First-principles data

When the reaction O-H* + O-Y(OH)2* → (O)2Y(OH)* + H2O (condensation; following O-H* + YCp3 → O-Y(C5H5)2* + CpH and then O-Y(C5H5)2* + H2O → O-Y(C5H5)(OH)* + CpH and then O-Y(C5H5)(OH)* + H2O → O-Y(OH)2* + CpH; the grafted Y is bonded to one O and two OH of the surface) on hydroxylated α-Al2O3(0001), with 15.3 bridging OH per nm² (1.37 nm² cell) is calculated with transition-state theory on HSE06-D3(BJ)//r2SCAN+rVV10 (remark: not checked against measurements; the products lie above the transition state), the decadic logarithm of the unimolecular rate constant in s⁻¹ for barrier crossing at 100 °C is 4.8, the decadic logarithm of the unimolecular rate constant in s⁻¹ for barrier crossing at 200 °C is 6.4, the decadic logarithm of the unimolecular rate constant in s⁻¹ for barrier crossing at 300 °C is 7.5 and the decadic logarithm of the unimolecular rate constant in s⁻¹ for barrier crossing at 400 °C is 8.2. When the reaction Al-O-H* + Zr(NMe2)4 → Al-O-Zr(NMe2)3* + HNMe2 (next cycle's ligand exchange; following O-H* + AlMe3 → O-AlMe2* + CH4 and then O-AlMe2* + H2O → O-AlMe(OH)* + CH4 and then O-AlMe(OH)* + H2O → O-Al(OH)2* + CH4; the grafted Al is bonded to one O and one OH of the surface) on α-cristobalite SiO2(101) with 4.9 single silanols per nm² (1.63 nm² cell) is calculated with transition-state theory on HSE06-D3(BJ)//r2SCAN+rVV10 with a ωB97M-V cluster correction (remark: r2SCAN+rVV10 missed its lab check on barriers; a lower path may exist; other bonds change too; the products lie above the transition state; the starting surface has a lower form), the lg(k/s⁻¹) for passage over the barrier from the adsorbed state at 100 °C is 5.7, the lg(k/s⁻¹) for passage over the barrier from the adsorbed state at 200 °C is 7.3, the lg(k/s⁻¹) for passage over the barrier from the adsorbed state at 300 °C is 8.3 and the lg(k/s⁻¹) for passage over the barrier from the adsorbed state at 400 °C is 9.1. When the etch step (*N)3Si(NH2) + HF(g) → (*N)2SiF(NH2) + *NH (HF breaking the Si-N back bond) on a-Si₃N₄ (NH₂ areal density = 4.3 nm⁻², NH areal density = 4.3 nm⁻²) (at the Si that starts bonded to N at 1.73, N at 1.73, N at 1.79 and N at 1.79 Å, whose 1.79 Å bond breaks, 1.16 nm² cell) is calculated with transition-state theory on HSE06-D3(BJ)//r2SCAN+rVV10 (remark: r2SCAN+rVV10 missed its lab check on barriers; a higher saddle may lie on the way; its edge-sharing tetrahedra may be unusually reactive; one patch of a glass that a learned potential made; one site of one small amorphous model; the surface is metastable, as it has a lower form), the log10 of the rate constant in s⁻¹ for passage from the adsorbed state through the TS at 25 °C is -5.6, the log10 of the rate constant in s⁻¹ for passage from the adsorbed state through the TS at 250 °C is 1.9 and the log10 of the rate constant in s⁻¹ for passage from the adsorbed state through the TS at 600 °C is 5.9. We ran transition-state theory on r2SCAN+rVV10 on the reaction F* + SiF3* → SiF4 (ligand's removal by a reducing agent's fragment; following SiF4 → SiF3* + F*; the grafted Si is bonded to two Cu of the surface) on clean copper (111) surface (0.88 nm² cell) (remark: not checked against measurements) and found that its common logarithm of the reaction rate constant over the barrier (s⁻¹) at T = 100 °C is 7.8, its common logarithm of the reaction rate constant over the barrier (s⁻¹) at T = 200 °C is 8.8, its common logarithm of the reaction rate constant over the barrier (s⁻¹) at T = 300 °C is 9.4 and its common logarithm of the reaction rate constant over the barrier (s⁻¹) at T = 400 °C is 9.9. When the reaction AlCl3 → AlCl2* + Cl* (dissociative adsorption) on unpassivated TiN(100) surface (1.16 nm² cell) is calculated with transition-state theory on r2SCAN+rVV10 (remark: this method missed its lab check on barriers; its electronic state is in doubt), the common logarithm of the rate constant in s⁻¹ for the adsorbed reactant to cross the barrier at 100 °C is -3.4, the common logarithm of the rate constant in s⁻¹ for the adsorbed reactant to cross the barrier at 200 °C is 0.0, the common logarithm of the rate constant in s⁻¹ for the adsorbed reactant to cross the barrier at 300 °C is 2.2 and the common logarithm of the rate constant in s⁻¹ for the adsorbed reactant to cross the barrier at 400 °C is 3.7. We ran transition-state theory on r2SCAN+rVV10 on the etch step (*Ge)2(*GeH)Ge(OH) + HCl(g) → (*Ge)(*GeH)GeCl(OH) + *GeH (HCl breaking the Ge-Ge back bond) on Ge(100)-(2×1) fully covered by OH–Ge–Ge–H dimers, all oriented the same way within the row (at the Ge that starts bonded to O at 1.80, Ge at 2.44, Ge at 2.45 and Ge at 2.52 Å, whose 2.45 Å bond breaks, 1.28 nm² cell) (remark: this method missed its lab check on barriers; a higher saddle may lie on the way; a lower path may exist; a proton is already shared or passed in the adsorbed state; the saddle covers only a later part of the step) and found that its log10 of the rate constant in s⁻¹ for passage from the adsorbed state through the TS at 25 °C is -20.4, its log10 of the rate constant in s⁻¹ for passage from the adsorbed state through the TS at 250 °C is -5.7 and its log10 of the rate constant in s⁻¹ for passage from the adsorbed state through the TS at 600 °C is 2.2. We ran transition-state theory on RPBE//r2SCAN+rVV10 on the reaction ZnEt* → Zn* + Et* (further dissociation; following ZnEt2 → ZnEt* + Et*; the grafted Zn is bonded to two O of the surface) on clean TiO₂ anatase (101) (1.16 nm² cell) (remark: not checked against measurements; a lower path may exist) and found that its common logarithm of the reaction rate constant over the barrier (s⁻¹) at T = 100 °C is -11.9, its common logarithm of the reaction rate constant over the barrier (s⁻¹) at T = 200 °C is -6.8, its common logarithm of the reaction rate constant over the barrier (s⁻¹) at T = 300 °C is -3.5 and its common logarithm of the reaction rate constant over the barrier (s⁻¹) at T = 400 °C is -1.2. When the ligand transfer F* + AlCl(CH3)2 → CH3* + AlFCl(CH3), which hands CH3 to a top Ga atom (originally bonded to 3 N and 3 F) on (0001) surface of GaN with an F : top-Ga ratio of 3 : 4 (1.40 nm² cell) is calculated with transition-state theory on HSE06-D3(BJ)//r2SCAN+rVV10 (remark: r2SCAN+rVV10 missed its lab check on barriers; a barrierless path may exist; a bond has opened before the start, over an unknown barrier; other bonds change too; the polar slab has an unscreened field; the products lie above the transition state), the lg(k/s⁻¹) at 150 °C, reactant already adsorbed is 8.8, the lg(k/s⁻¹) at 250 °C, reactant already adsorbed is 9.5 and the lg(k/s⁻¹) at 350 °C, reactant already adsorbed is 10.0. We ran transition-state theory on rev-vdW-DF2//r2SCAN+rVV10 on the etch step *Re + *O → ReO(g) (the Re is an adatom, and takes O from the terrace) on Re(0001) with 1.0 O per nm² on its terrace (1.05 nm² cell) (remark: not checked against measurements; the products lie above the transition state) and found that its log10(k [s⁻¹]) of the activated step at 25 °C is -12.3, its log10(k [s⁻¹]) of the activated step at 250 °C is -1.2 and its log10(k [s⁻¹]) of the activated step at 600 °C is 4.8. When the reaction OH* + H2S → SH* + H2O (surface group's replacement) on hydroxylated (111) surface of bixbyite-type In₂O₃, bearing 3.4 bridging OH groups per square nanometre (1.78 nm² cell) is calculated with transition-state theory on HSE06-D3(BJ)//r2SCAN+rVV10 (remark: not checked against measurements; a barrierless path may exist; the product isn't quite the equation's; the saddle may be that of another motion), the log10 of the rate coefficient in s⁻¹ for the barrier crossing out of an intermediate at 100 °C is 9.5, the log10 of the rate coefficient in s⁻¹ for the barrier crossing out of an intermediate at 200 °C is 10.1, the log10 of the rate coefficient in s⁻¹ for the barrier crossing out of an intermediate at 300 °C is 10.5 and the log10 of the rate coefficient in s⁻¹ for the barrier crossing out of an intermediate at 400 °C is 10.7. When the reaction Si-H* + Al(iBu)3 → Si-Al(iBu)2* + isobutane (ligand exchange on a hydrogen-ended surface) on Si(100)-(2×1):H (one H per dimer atom) (1.18 nm² cell) is calculated with transition-state theory on HSE06-D3(BJ)//r2SCAN+rVV10 with a ωB97M-V cluster correction (remark: not checked against measurements; crowded by its periodic images), the lg(k/s⁻¹) for passage over the barrier from the adsorbed state at 100 °C is -4.2, the lg(k/s⁻¹) for passage over the barrier from the adsorbed state at 200 °C is -0.6, the lg(k/s⁻¹) for passage over the barrier from the adsorbed state at 300 °C is 1.7 and the lg(k/s⁻¹) for passage over the barrier from the adsorbed state at 400 °C is 3.4. We ran transition-state theory on rev-vdW-DF2//r2SCAN+rVV10 on the reaction WF6 → WF5* + F* (dissociative adsorption) on clean palladium (111) surface (1.05 nm² cell) (remark: r2SCAN+rVV10 missed its lab check on barriers; its electronic state is in doubt) and found that its common logarithm of the rate constant in s⁻¹ for the adsorbed reactant to cross the barrier at 300 °C is 0.0 and its common logarithm of the rate constant in s⁻¹ for the adsorbed reactant to cross the barrier at 400 °C is 1.7. When the etch step *NH2 + *NH → *N + NH3(g) (NH3 forming from NH2 and a neighbouring NH; once the site has reacted with 3 HBr) on clean (101̄0) facet of AlN (0.93 nm² cell) is calculated with transition-state theory on HSE06-D3(BJ)//r2SCAN+rVV10 (remark: not checked against measurements; the initial surface may have a lower form; the products lie above the transition state), the decadic logarithm of the rate coefficient in s⁻¹ for passage over the barrier at 25 °C is -39.1, the decadic logarithm of the rate coefficient in s⁻¹ for passage over the barrier at 250 °C is -16.5 and the decadic logarithm of the rate coefficient in s⁻¹ for passage over the barrier at 600 °C is -4.4. We ran transition-state theory on HSE06-D3(BJ)//r2SCAN+rVV10 on the etch step (*Ge)(*GeH)(*Si)Si(OH) + HF(g) + HF(g) → (*Ge)(*Si)SiF(OH) + *GeH2 + HF(g) (HF breaking the Si-Ge dimer bond, with a second HF as the proton's relay) on OH/H-terminated Si₀.₅Ge₀.₅(100) (OH on Si and H on Ge in each dimer, alternating sides of the row) (at the Si that starts bonded to O at 1.66, Si at 2.36, Ge at 2.40 and Ge at 2.46 Å, whose 2.46 Å bond breaks, 1.22 nm² cell) (remark: r2SCAN+rVV10 missed its lab check on barriers; a higher saddle may lie on the way; one random arrangement of the alloy) and found that its log10 of the rate constant in s⁻¹ for passage from the adsorbed state through the TS at 25 °C is -14.3, its log10 of the rate constant in s⁻¹ for passage from the adsorbed state through the TS at 250 °C is -2.7 and its log10 of the rate constant in s⁻¹ for passage from the adsorbed state through the TS at 600 °C is 3.5. When the reaction CH3* + H* → CH4(g) (recombinative desorption) at two neighbouring top atoms (Ge-CH3 and Sn-H) on otherwise hydrogen-terminated Ge(111) surface (1.25 nm² cell) is calculated with transition-state theory on rev-vdW-DF2//r2SCAN+rVV10 (remark: r2SCAN+rVV10 missed its lab check on barriers), the common logarithm of the reaction rate constant over the barrier (s⁻¹) at T = 300 °C is -3.7, the common logarithm of the reaction rate constant over the barrier (s⁻¹) at T = 400 °C is -1.1 and the common logarithm of the reaction rate constant over the barrier (s⁻¹) at T = 500 °C is 0.7. We ran transition-state theory on RPBE//r2SCAN+rVV10 on the reaction As (adatom) + P (top layer) → As (top layer) + P (adatom) (an adatom's exchange into the top layer) on InP(110) clean surface (1.47 nm² cell) (remark: not checked against measurements) and found that its common logarithm of the reaction rate constant over the barrier (s⁻¹) at T = 400 °C is 7.6, its common logarithm of the reaction rate constant over the barrier (s⁻¹) at T = 550 °C is 8.6 and its common logarithm of the reaction rate constant over the barrier (s⁻¹) at T = 700 °C is 9.2. We ran transition-state theory on RPBE//r2SCAN+rVV10 on the reaction O-H* + ZrI4 → O-ZrI3* + HI (first ligand exchange) on monoclinic HfO₂(1̄11) hydroxylated to 2.3 terminal OH/nm² and 2.3 bridging OH/nm² (1.31 nm² cell) (remark: r2SCAN+rVV10 missed its lab check on barriers; other bonds change too) and found that its log₁₀(k/s⁻¹) from the initial state at 100 °C is 1.5. When the etch step *Ga + *OH + HCl(g) → *Ga-Cl + H2O(g) (HCl turning OH into H2O) on GaAs(110) terminated by one OH per top Ga and one H per top As (1.35 nm² cell) is calculated with transition-state theory on rev-vdW-DF2//r2SCAN+rVV10 (remark: not checked against measurements; a higher saddle may lie on the way; the saddle covers only a later part of the step; the surface is metastable, as it has a lower form), the log10 of the rate constant for crossing the barrier from the initial state, in s⁻¹, at 25 °C is 10.5, the log10 of the rate constant for crossing the barrier from the initial state, in s⁻¹, at 250 °C is 11.4 and the log10 of the rate constant for crossing the barrier from the initial state, in s⁻¹, at 600 °C is 11.9. We ran transition-state theory on r2SCAN+rVV10 on the etch step *NH2 + *NH → *N + NH3(g) (NH3 forming from NH2 and a neighbouring NH; once the site has reacted with 3 HBr) on clean β-Mo₂N(001) (1.44 nm² cell) (remark: not checked against measurements; other bonds change too; r2SCAN+rVV10's magnetism here may be an artefact; the initial surface may have a lower form; the surface is metastable, as it has a lower form) and found that its log10(k [s⁻¹]) of the activated step at 25 °C is -15.4, its log10(k [s⁻¹]) of the activated step at 250 °C is -3.1 and its log10(k [s⁻¹]) of the activated step at 600 °C is 3.6. We ran transition-state theory on rev-vdW-DF2//r2SCAN+rVV10 on the reaction H* + H* → H2(g) (recombinative desorption) at two bonded surface atoms (Ga-H and N-H) on otherwise clean GaN(101̄0) with one Mg placed in the nearest top site of like kind that is not bonded to the site (1.32 nm² cell) (remark: r2SCAN+rVV10 missed its lab check on barriers) and found that its common logarithm of the reaction rate constant over the barrier (s⁻¹) at T = 700 °C is 2.3, its common logarithm of the reaction rate constant over the barrier (s⁻¹) at T = 900 °C is 4.2 and its common logarithm of the reaction rate constant over the barrier (s⁻¹) at T = 1100 °C is 5.6. When the etch step *OH + *OH → *O + H2O(g) (H2O forming from OH and a neighbouring OH; once the site has reacted with 2 HBr) on clean La₂O₃(0001) (hexagonal polymorph) (1.20 nm² cell) is calculated with transition-state theory on HSE06-D3(BJ)//r2SCAN+rVV10 (remark: not checked against measurements; the initial surface may have a lower form; the products lie above the transition state), the decadic logarithm of the rate coefficient in s⁻¹ for passage over the barrier at 25 °C is -5.8, the decadic logarithm of the rate coefficient in s⁻¹ for passage over the barrier at 250 °C is 2.0 and the decadic logarithm of the rate coefficient in s⁻¹ for passage over the barrier at 600 °C is 6.1. When the etch step *Zr + *NH2 + HF(g) → *Zr-F + NH3(g) (HF turning NH2 into NH3; once the site has reacted with 2 HF) on clean ZrN(100) slab (1.36 nm² cell) is calculated with transition-state theory on rev-vdW-DF2//r2SCAN+rVV10 (remark: not checked against measurements; the products lie above the transition state), the lg(k/s⁻¹) at 25 °C, reactant already adsorbed is 7.8, the lg(k/s⁻¹) at 250 °C, reactant already adsorbed is 10.3 and the lg(k/s⁻¹) at 600 °C, reactant already adsorbed is 11.7. We ran transition-state theory on HSE06-D3(BJ)//r2SCAN+rVV10 on the reaction H* + H* → H2(g) (recombinative desorption) at two top atoms that face each other across a trough (In-H and N-H) on otherwise clean InN(10-10) (1.61 nm² cell) (remark: r2SCAN+rVV10 missed its lab check on barriers) and found that its common logarithm of the reaction rate constant over the barrier (s⁻¹) at T = 400 °C is 1.3, its common logarithm of the reaction rate constant over the barrier (s⁻¹) at T = 550 °C is 3.5 and its common logarithm of the reaction rate constant over the barrier (s⁻¹) at T = 700 °C is 4.9. When the reaction MeOH → OMe* + H* (dissociative adsorption) on unpassivated InAs(110) surface (1.57 nm² cell) is calculated with transition-state theory on rev-vdW-DF2//r2SCAN+rVV10 (remark: r2SCAN+rVV10 missed its lab check on barriers), the common logarithm of the rate constant in s⁻¹ for the adsorbed reactant to cross the barrier at 300 °C is 1.3 and the common logarithm of the rate constant in s⁻¹ for the adsorbed reactant to cross the barrier at 400 °C is 3.0.